{"formula": "rhombohedral molybdenum dinitride (MoN2)", "sg": "R-3m, no. 166", "case": "(10-17) face", "xc": "r2SCAN+rVV10", "E_vac − E_F [eV]": 6.1}
{"formula": "cubic GeSi7", "sg": "P-43m, no. 215", "xc": "HSE06", "calculated minimum direct energy gap [eV]": 0.96, "calculated band gap including spin-orbit coupling [eV]": 0.93, "ρ_calc [g cm⁻³]": 2.73, "E_compound − E_competing phases [meV atom⁻¹]": 6}
{"formula": "monoclinic HfBi24Pb3Te12Se12S4 (001)", "sg": "Cm, no. 8", "xc": "r²SCAN", "non-dissociative H2O adsorption energy with the r2SCAN functional [eV]": -0.48}
{"formula": "monoclinic HfSc2CaTe6", "sg": "C2/m, no. 12", "xc": "r2SCAN+rVV10", "modulus of rigidity [GPa]": 14, "Young's modulus E [GPa]": 37}
{"formula": "hexagonal Ta2Zr2C3As", "sg": "P63/mmc, no. 194", "xc": "PBEsol", "net spin moment [μ_B/atom]": 0.0}
{"formula": "orthorhombic Sn2InCuPt2Hf3 (010)", "sg": "Imm2, no. 44", "xc": "r²SCAN", "surface energy per unit area [J/m²]": 1.9}
{"formula": "orthorhombic Ga5Ho3", "sg": "Cmcm, no. 63", "xc": "r2SCANh", "volume per atom [A^3/atom]": 21}
{"formula": "orthorhombic GaCo4La", "sg": "Cmmm, no. 65", "xc": "r²SCAN", "net spin moment [μ_B/atom]": 0.0}
{"formula": "monoclinic CuP15", "sg": "P21/c, no. 14", "xc": "HSEsol", "ΔH_f [eV/atom]": 0.0}
{"formula": "NiAl2O4", "sg": "P1", "xc": "r2SCAN+U", "calculated minimum direct energy gap [eV]": 3.05}
{"formula": "orthorhombic AlLi3Sb2", "sg": "Cmce, no. 64", "xc": "r2SCAN+rVV10", "ρ_calc [g cm⁻³]": 3.60, "E_compound − E_competing phases [meV atom⁻¹]": -23, "cohesive energy E_c [eV/atom]": 2.95}
{"formula": "orthorhombic GaCo3Ta3SiAs", "sg": "P212121, no. 19", "xc": "r²SCAN", "volume per atom [A^3/atom]": 14}
{"formula": "orthorhombic AlTl2Cl9 (010)", "sg": "C2221, no. 20", "xc": "r²SCAN", "semilocal ionisation potential IP = E_vac − E_V [eV]": 8.67, "semilocal EA [eV]": 7.39}
{"formula": "tetragonal SnInScHgS6", "sg": "I41md, no. 109", "xc": "r2SCAN+rVV10", "volume per atom [A^3/atom]": 23}
{"formula": "KAl11O16(OH)2", "sg": "R-3m", "xc": "r²SCAN", "modulus of rigidity [GPa]": 66, "Young's modulus E [GPa]": 170}
{"formula": "CsLa27As26", "sg": "Pm-3m", "xc": "r2SCAN+rVV10", "net spin moment [μ_B/atom]": 0.0}
{"formula": "triclinic AuMn2LaTe2O12", "sg": "P-1, no. 2", "xc": "r2SCAN+U", "ρ_calc [g cm⁻³]": 6.38, "E_compound − E_competing phases [meV atom⁻¹]": 24}
{"formula": "tetragonal AlGa2N3", "sg": "I-4m2, no. 119", "xc": "r2SCAN+rVV10", "volume per atom [A^3/atom]": 11}
{"formula": "orthorhombic MoSi2O7", "sg": "Ima2, no. 46", "xc": "r2SCAN+U", "bulk modulus B_0 [GPa]": 18}
{"formula": "orthorhombic MoThNa2O6", "sg": "Cmc21, no. 36", "xc": "r²SCAN", "net spin moment [μ_B/atom]": 0.0}
{"formula": "(H3O)PbFe5(HSO4)6(SO4)6", "sg": "P1", "xc": "r2SCAN+U+rVV10", "modulus of rigidity [GPa]": 22, "Young's modulus E [GPa]": 52}
{"formula": "tetragonal Sn7Pb2Te10 (100)", "sg": "P4/mmm, no. 123", "xc": "r2SCAN+rVV10", "surface energy per unit area [J/m²]": 0.3}
{"formula": "tetragonal AlIn2N3", "sg": "I-4m2, no. 119", "case": "neutral nitrogen vacancy (V_N), N-rich", "xc": "r2SCAN+rVV10", "ΔE_f [eV]": 1.1}
{"formula": "Sr2ZrGeO6", "sg": "I4/m", "case": "(100) surface", "xc": "r²SCAN", "surface energy per unit area [J/m²]": 1.3}